First-principles data

With r2SCANh+SOC, we obtain for BaBeCaSb2 (Cmc21, No. 36) (P = 0.5 GPa) a volume per atom of 29.7 Å^3/atom.
With GW (G0W0 from r2SCAN), we obtain for Ba3NiO4 (I4/mmm, No. 139) a calculated lowest direct bandgap of 2.494 eV.
With r2SCAN, we obtain for CsGeI6Sb (P312, No. 149) a volume per atom of 50.7 Å^3/atom.
With PBEsol, we obtain for ScSbSe (P4/nmm) (+4.5% uniaxial strain along [001]) a volume per atom of 24.0 Å^3/atom.
With rev-vdW-DF2, we obtain for CaRuSn (P4/nmm, No. 129) a formation energy of -0.27 eV/atom.
Calculations on hexagonal Pd2Si with r2SCAN+rVV10 yield an electronic density of states near the Fermi level (within about 0.2 eV) of 0.198 states/eV per atom.
Calculations on HfI6Ru (P-31m, No. 162) (+0.75% biaxial strain parallel to (0001)) with LDA yield a volume per atom of 33.5 Å^3/atom.
With optB88-vdW, we obtain for PbSi4GeC4 (Cm) an electronic density of states near the Fermi level (within about 0.2 eV) of 0.114 states/eV per atom.
With rev-vdW-DF2, we obtain for HfSe2SnTe2 (P-3m1, No. 164) (-3.6% strain along the [0001] axis, no transverse cell relaxation) a lowest zone-centre optic mode frequency (negative when imaginary) of 24.26 cm^-1.
Calculations on BaCuZn2 (R3m, No. 160) with HSE06 yield a lowest zone-centre optic mode frequency (negative when imaginary) of 49.58 cm^-1.
With SevenNet-0 (machine-learned potential), we obtain for TiMoGe (Pmm2) a bulk elastic modulus of 170 GPa.
With LDA, we obtain for LiScAlBiO6 (R3) a calculated lowest direct bandgap of 1.430 eV.
Calculations on 1T-HfS2 (P-3m1) (+0.75% uniaxial strain along [11-20]) with rev-vdW-DF2 yield a volume per atom of 22.3 Å^3/atom.
Calculations on ordered Mg0.5Zn0.5InF3 (Fm-3m, No. 225) with PBEsol yield a calculated lowest direct bandgap of 2.630 eV.
Calculations on Ba3Mg3SbAs2H3 (R3) with N12 (remark: doubtful: it includes the strain energy of another functional's geometry) yield a mixing enthalpy with respect to P3m1 BaMgAsH and P3m1 BaMgSbH of 3.929 meV/atom.
With PBEsol, we obtain for hexagonal MnCoGe (P63/mmc) (-1.5% uniaxial strain along [11-20]) (remark: without LO-TO splitting) a maximum zone-center phonon frequency (no LO-TO splitting) of 312 cm^-1.